[GGA-PBEsol] Ti₃Fe₄Ga(110) (#123), thickness t = 8.2 Å: surface energy = 2.58 J/m2
[HSE12s] La₃Pd₂NiSn₃(101̄0) (#189), thickness t = 19.7 Å: density of states within about 0.2 eV of the Fermi level = 0.360 states/eV per atom
[GGA-PBEsol] ScHf₆N₈ (#225), neutral N monovacancy (V_{N}) (5-fold site), 60-atom supercell, referenced to the pure elements (remark: doubtful): formation energy = 3.35 eV
[r²SCAN] Sc₄Pd₂AuIn(112̄0) (#166), thickness t = 9.5 Å: mean distance to the nearest neighbour = 2.753 Å, distance between the film's outermost nuclei = 7.575 Å, shortest distance between two atoms = 2.622 Å
[r²SCAN+rVV10] fluorite-type CoSi₂: density of states within about 0.4 eV of the Fermi level = 0.358 states/eV per atom
[SevenNet-0+D3(BJ) (machine-learned potential)] Na₂PdCl₆ (#148) (remark: without LO-TO splitting): highest zone-center phonon = 317 cm-1
[r²SCAN+D3(BJ)] ZrTiSe₄ (#10), Nb on the Zr site (Nb_{Zr}), 1/4 substitution: lattice constant a = 6.098 Å, lattice constant b = 3.629 Å, lattice constant c = 6.285 Å, mean distance from the doped site to its 6 nearest neighbours = 2.593 Å, change in volume per atom = -2.095 %
[HSE] CaRh₂Ge₂ (#139), neutral Ca monovacancy (V_{Ca}), 25-atom simulation cell: density of states within about 0.4 eV of the Fermi level = 0.267 states/eV per atom
[HSE] Al₄Sb₃P (#215), neutral P antisite on the Al site (P_{Al}), 32-atom simulation cell: computed widest gap near the Fermi level = 0.852 eV, computed gap between filled and empty levels = 0.852 eV
[HSE] Ti₆CO₂ (#58), neutral C monovacancy (V_{C}), 36-atom supercell, referenced to the pure elements (remark: doubtful: it includes the strain energy of another functional's geometry): formation energy = 1.96 eV
[OFR2] Y₂ScN₃ (#71), Se on the N site (Se_{N}) (site 2 of 2), doped with 16.7% selenium: computed widest gap near the Fermi level = 0.492 eV, computed gap between filled and empty levels = 0.000 eV
[r²SCAN] TaPt2Pd (Pmmn), (001) surface, 14.5 Å film: computed band gap = 0.00 eV
[HSE03] AlVO₄(110) (#63), thickness t = 9.1 Å: computed band gap = 2.59 eV
[r²SCAN] CsFeMo₂O₈ (#147), neutral Mo monovacancy (V_{Mo}), 36-atom simulation cell (remark: not the ground state): computed widest gap near the Fermi level = 1.155 eV, computed gap between filled and empty levels = 1.155 eV
[HSE] AuInBi (P3m1), (11-20) surface, 7.0 Å film: work function = 4.23 eV
[r²SCAN] IrCu2O5 (C2/c): lattice constant a = 9.624 Å, lattice constant b = 5.356 Å, lattice constant c = 6.979 Å
[r²SCAN+rVV10] Rh₆NiPt (#65): formation energy = 0.01 eV/atom
[r²SCAN+SOC] Ti₃NiS₆ (#163), Hf on the Ti site (Hf_{Ti}) (site 2 of 2), 1/12 substitution (remark: doubtful: it includes the strain energy of another functional's geometry): substitution energy = -0.37 eV
[r²SCAN+D4] InSbSe₃, neutral Sb monovacancy (V_{Sb}) in a sheet, 35-atom supercell, referenced to the pure elements: formation energy = 1.74 eV
[HISS] Sc5PtNi4 (P4/mmm), (110) surface, 8.9 Å film: work function = 3.53 eV
[DFT-LDA] Y₂GeSb(001) (#63), thickness t = 8.2 Å: work function = 3.80 eV
[GGA-PBEsol] SrPd₂GeP (#107), neutral P monovacancy (V_{P}), 25-atom simulation cell: density of states within about 0.4 eV of the Fermi level = 0.470 states/eV per atom
[r²SCAN+D3(BJ)] BiO₂(110) (#15), thickness t = 5.9 Å: work function = 5.62 eV
[HSE] CdHg₄Se₄Te (#119): computed band gap = 0.00 eV
[GGA-PBEsol] K₃SiF₇ (#127): computed widest gap near the Fermi level = 6.134 eV, computed gap between filled and empty levels = 6.134 eV
[GGA-PBEsol] VMoO₅(010) (#8), thickness t = 3.7 Å: ionization potential = 5.28 eV
[WC] Al2BAs3 (Imm2), (010) surface, 17.1 Å film (remark: doubtful: it includes the strain energy of another functional's geometry): surface energy = 1.03 J/m2
[DFT-LDA] Rb2Cu2TiS4 (P42/mcm), In substituting for Ti, 1 in 4: computed gap between filled and empty levels = 0.000 eV
[HSE] MgV₄S₈(001) (#216), thickness t = 14.6 Å (remark: doubtful: the cells may be in different spin or electronic states, so their differences needn't come from the stated change): largest spin moment on one atom = 1.725 μB
[r²SCAN] CaMg₂CdTe₂Se₂ (#139): hole mass (harmonic mean over directions) = 0.734 m_e, shear modulus (Hill average) = 32.04 GPa, Young's modulus (Hill average) = 80.36 GPa, elastic constant C11 = 101.6 GPa, elastic constant C12 = 30.29 GPa, elastic constant C13 = 31.19 GPa
[GGA-PBEsol] Ta₄FeP (#124), Ni on the Fe site (Ni_{Fe}), 1/4 substitution: density of states within about 0.4 eV of the Fermi level = 0.801 states/eV per atom
[GGA-PBEsol] SrPdNiGa₅(010) (#44), thickness t = 14.2 Å: density of states within about 0.2 eV of the Fermi level = 0.438 states/eV per atom